DFT results

Q: What does DFT (PBEsol) give for KCrF3 (Pm-3m) (at 2 GPa)?
A: The lattice constant a is 4.090 Å, the density is 3.594 g/cm³, the mean distance to the nearest neighbour is 2.214 Å, the shortest distance from F to its first shell of neighbours is 2.045 Å, the longest distance from F to its first shell of neighbours is 2.045 Å and the change in volume is -2.402 %.

Q: What does WC give for WReO6 (P4/mmm, no. 123)?
A: The density of states within about 0.2 eV of the Fermi level is 0.161 states/eV per atom.

Task: estimate the DFT (PBE) result for Ni9Sn2Sb (I4/mmm) (+1.5% uniaxial strain along [100]).
Answer: calculated band gap 0.00 eV

Task: estimate the LAK result for TaZrP2 (P3m1, no. 156) (pressurized to 6 GPa).
Answer: density of states within about 0.2 eV of the Fermi level 0.818 states/eV per atom and mean Fermi velocity 2.463 10⁵ m/s

Experiment gives VPt3 (phase not stated) an ordered moment of 1 μB (for V, 1.7 K, atomically ordered).
Q: What does DFT (PBEsol) give for VPt3 (Pm-3m)?
A: The density of states within about 0.2 eV of the Fermi level is 1.070 states/eV per atom, the mean Fermi velocity is 2.665 10⁵ m/s, the spin polarisation near the Fermi level is 73.11 %, the largest spin moment on one atom is 1.377 μB, the Drude plasma energy (mean over directions) is 4.549 eV and the resistivity times mean free path, ρλ (mean over directions) is 8.557 10⁻¹⁶ Ω m².

Task: estimate the Buckingham (force field) result for rutile TiO2 (P42/mnm) (-3% biaxial strain in the (001) plane, other dimensions held).
Answer: energy relative to the unstrained cell 34.60 meV/atom and mean in-plane stress, positive in tension -19.75 GPa

Task: estimate the DFT (PBEsol) result for InAl3P4 (Pm) (at 1 GPa).
Answer: hole mass (harmonic mean over directions) 0.369 m_e

Q: What does vdW-DF2 give for Ga2Al2SnO8 (C2/m) (+1% biaxial strain in the (001) plane)?
A: The mean electron effective mass is 0.32 m_e.

Task: estimate the SevenNet-l3i5 (machine-learned potential) result for wakefieldite (CeVO4) (+1.6% equibiaxial strain in (100)).
Answer: energy relative to the unstrained cell 5.369 meV/atom and mean in-plane stress, positive in tension 3.577 GPa

Task: estimate the PET-MAD-S 1.6+D3(BJ) (machine-learned potential) result for HfZrTi2S8 (P3m1, no. 156).
Answer: elastic constant C44 11.26 GPa and Poisson's ratio (Hill average) 0.232

Task: estimate the revTPSS result for TiNbSi4 (Amm2, no. 38).
Answer: density of states within about 0.2 eV of the Fermi level 0.405 states/eV per atom

Task: estimate the DFT (PBE) result for Sr4RhNbO8 (C2/m, no. 12) (remark: doubtful: it includes the strain energy of another functional's geometry).
Answer: formation energy -2.47 eV/atom

Task: estimate the DFT (PBEsol) result for an isolated sheet of BiSbSe3.
Answer: ionization energy 5.67 eV

Q: What does DFT (LDA) give for ZrTiSe2Te2 (P2/m, no. 10)?
A: The density of states within about 0.2 eV of the Fermi level is 0.317 states/eV per atom.

Q: What does MACE-MPA-0 (machine-learned potential) give for HgZn5S5Te (P3m1, no. 156)?
A: The lowest optical phonon at the zone centre (negative if imaginary) is 18.36 cm⁻¹.

Task: estimate the DFT (r2SCAN) result for TiCoNiSi6 (P3m1) (remark: doubtful: it includes the strain energy of another functional's geometry).
Answer: formation energy -0.37 eV/atom